Q: What does harmonic transition-state theory on r2SCAN+rVV10//rev-vdW-DF2 give for the reaction Mo((CH3)3CN)2(N(CH3)2)2* → Mo((CH3)3CN)2(N(CH3)2)* + N(CH3)2* on Mo(321) (remark: the same calculation in rev-vdW-DF2 missed its lab check on barriers)?
A: The log10 of the forward rate coefficient in s⁻¹ at 200 °C is 10.7, the log10 of the forward rate coefficient in s⁻¹ at 300 °C is 10.8, the log10 of the forward rate coefficient in s⁻¹ at 400 °C is 11.0, the base-10 logarithm of the per-site reverse rate constant in s⁻¹ at 300 °C and unit coverages is -13.2 and the log10 of the probability of reaction per surface impingement from the gas at 300 °C is 0.0.

Task: estimate the r2SCAN+rVV10 result for the band of the torsion of OH bonded to Mo (mixed with the bend of OH bonded to two Al; one mode per cell) at the reacting site after the step O-MoF5* + H2O → O-MoF4(OH)* + HF (earlier: MoF6 binds at O-H and loses F as HF) on hydroxylated α-Al2O3(0001), with 15.3 bridging OH per nm² (1.4 nm² cell) (remark: such values missed their lab check in r2SCAN+rVV10; the product may have lower forms; less sure, as it couples to atoms that were held).
Answer: vibrational frequency in the harmonic approximation 547 cm-1

Q: What does LAK on r2SCAN geometries give for an O atom (bonded to 2 In and 2 Zn; 3.47 Å from the defect) at an O vacancy (charge 0; the missing O was bonded to 2 In and 2 Zn; nearest metals Zn at 1.6 Å, Zn at 1.8 Å, In at 1.9 Å, In at 2.8 Å and Zn at 2.9 Å) in amorphous ternary oxide containing indium and zinc in a mole ratio of 1 to 3 (remark: such values missed their lab check; a learned potential made the glass; the sign means little, as η is near 1)?
A: The electric quadrupole coupling constant C_Q of the O-17 nucleus is -1.87 MHz.

Task: estimate the HSE06-D3(BJ)//r2SCAN+rVV10 with a ωB97M-V cluster correction result for the reaction H* + H* → H2(g) (recombinative desorption) at two neighbouring atoms of a step's edge (Ge-H and Ge-H) on H-covered Si(001)-2×1 with unrebonded SB steps (4.73 nm² cell) (remark: not checked against measurements; a state with two lone dangling bonds may have a lower, spin-polarized form).
Answer: reaction energy to the adsorbed products, before desorption 1.94 eV

Task: estimate the r2SCAN+rVV10//rev-vdW-DF2 result for the CHC(O)O* fragmentation step giving CO₂* + CH* on an Ru(101̄1) slab (remark: the same calculation in rev-vdW-DF2 missed its lab check).
Answer: activation energy from the adsorbed reactant 0.54 eV

Task: estimate the transition-state theory on r2SCAN+rVV10 result for the reaction Si-O + HCl → Si-Cl + H-O of one molecule with one Si-O bond in PSG with a 1:8 P:Si atomic ratio (modeled as Si₃₂P₄O₇₄) (a single 1.63 Å bond, picked for its low product energy, between the attacked Si (bound to 4 O) and the leaving O (bound to 2 Si, bond angle 137°)) (remark: not checked against measurements; the glass is a bond-switching model; may be several orders of magnitude too high; rough, as the saddle's unstable mode wasn't resolved; the starting state may be no true minimum; no tunnelling or back reaction).
Answer: decadic logarithm of the rate coefficient in s⁻¹ for a molecule in the site neighbouring the bond at 25 °C -34.2

Q: What does DD-PBE0 on HSE06 geometries give for Ni on Si's site in diamond cubic Si (Fd-3m) (charge +1, spin 1/2, about C3v symmetry, nucleus: Si with 4 Si at 2.36 Å, 7.64 Å from the atom with the most spin, mean of 3 alike) (remark: sensitive to the k-mesh)?
A: The Voronoi spin population of the atom is 0.009 electrons.

Task: estimate the r2SCAN+SOC result for Ba1 Si2 Zn2 (I4/mmm) (cell and coordinates from the r²SCAN meta-GGA).
Answer: average Fermi velocity 8.74 ×10⁵ m/s

Task: estimate the r2SCAN + dilute-defect thermodynamics result for vanadium trialuminide (I4/mmm) (off-stoichiometric, +0.2 at.% V, Strukturbericht D0_22) (remark: this method missed its lab check on diffusion in compounds; uses lower magnetic states in which it wasn't relaxed).
Answer: total effective activation energy (vacancy formation plus migration) for diffusion perpendicular to the c axis by V vacancies at 300 °C 6.16 eV, Q_eff ⊥ c (300 °C, Al antisite-vacancy pair, formation + migration) 9.82 eV, Q_eff ⊥ c (300 °C, V antisite-vacancy pair, formation + migration) 2.51 eV and Q_eff (E_f + E_m) for diffusion via Al interstitials, ⊥ c, 300 °C 6.36 eV

Q: What does transition-state theory on HSE06-D3(BJ)//r2SCAN+rVV10 give for the reaction O-H* + Ru(EtCp)2 → O-Ru(EtCp)* + EtCpH (Ru(EtCp)2 = bis(ethylcyclopentadienyl)ruthenium) at a full inhibitor layer of acetic acid (bound by AcOH + OH* → C2H3O2* + H2O; 6.7 per nm²), less one molecule per cell, on amorphous HfO₂ with 6.7 OH/nm² (at a gas pressure of 10 Pa, in a 1.19 nm² simulation cell) (remark: not checked against measurements; a surface atom is drawn up, over an unknown barrier; an unconfirmed saddle; one patch of a glass that a learned potential made; other bonds change too; with estimated vibrations)?
A: The log10 of the backward rate constant (s⁻¹) at 250 °C is 8.4.

Q: What does PBE0-D3(BJ)//ωB97X-D3(BJ) give for SiFClBr⁺ formation from gas-phase SiFClBr₂ (e⁻ + SiFClBr₂ → SiFClBr⁺ + Br + 2e⁻) (remark: not checked against measurements)?
A: The thermochemical threshold E_th(0 K) is 12.02 eV.

Q: What does r2SCAN+rVV10 give for a surface Ge atom (bonded to H and 3 Ge; 0.4 Å below the adsorbate-free surface's top heavy atom) beside reacted HCl (split into Cl (on Ge) and H (on Ge)) on Ge(100)-p(2×2) (clean, buckled dimers) (coverage = 0.78/nm2) (remark: other products may be lower)?
A: The d_Ge-H is 1.54 Å, the smallest bond length d(Ge–Ge) is 2.45 Å and the longest Ge–Ge bond length is 2.51 Å.

Q: What does DFT (r2SCAN) give for V_O–H complex near the a-HfO₂/a-In₂O₃ interface (2.4 Å into the a-In₂O₃ from interface 1) (remark: one site in one model; a lower structure may be missing; the passivant doesn't stay bonded at the defect; includes a wider rearrangement of the stack; not checked against measurements)?
A: The binding energy (positive if bound) relative to interstitial H 4.9 Å into the amorphous In₂O₃, Fermi level at the VBM of amorphous In₂O₃ is -0.76 eV, the E_B, positive when bound, relative to interstitial H 4.9 Å deep in amorphous In₂O₃, E_F at the centre of the amorphous In₂O₃ gap is -0.76 eV and the H binding energy relative to interstitial H 4.9 Å into a-In₂O₃, positive if bound, E_F at the CBM of a-In₂O₃ is -0.76 eV.

Task: estimate the r2SCAN+rVV10 result for one Fe atom on free-standing graphene with a trivacancy (where it lands).
Answer: electrons lost by Fe according to Bader charge analysis 1.11 e, atomic moment of iron by Hirshfeld analysis 2.63 Bohr magnetons, total magnetisation 2 Bohr magnetons and nearest-neighbour Fe–C distance 1.82 Å

Q: What does r2SCAN+rVV10//rev-vdW-DF2 give for the dissociation of adsorbed CH₃C(CH)N into adsorbed CH₃C(C)N and H on Co(0001) (remark: the same calculation in rev-vdW-DF2 missed its lab check)?
A: The activation energy from the adsorbed reactant is 0.91 eV.

Q: What does HSE06 on r2SCAN geometries give for an O atom (bonded to 2 In, 1 Ga and 1 Zn at 1.83 to 2.63 Å) in amorphous InGaZnO4 of low density (5.24 g/cm³) (defect-free, quenched sample 2) (remark: such values missed their lab check; a learned potential made the glass)?
A: The electric quadrupole coupling constant C_Q of the O-17 nucleus is 4.35 MHz.